We ran DFT-r2SCAN on In2AlNAs2 in P3m1 and found that its lattice constant a is 3.944 angstrom, its lattice parameter c is 9.799 angstrom, its mass density is 5.288 g/cc, its average nearest-neighbor distance ⟨d$_{NN}$⟩ is 2.326 angstrom and its shortest interatomic distance is 2.160 angstrom.

When the point defect Pt$_\text{Co}$ (site 10 of 10) in trigonal Co$_5$Cu$_2$ in P3m1 (doped with 10% platinum) is calculated with DFT-PBEsol, the DOS within ~0.4 eV of E$_F$ is 0.799 states/eV per atom, the spin polarization near the Fermi level is -45.84 %, the total spin magnetic moment of the cell is 14.23 μ_B and the maximum spin magnetic moment on a single atom is 1.667 μ_B.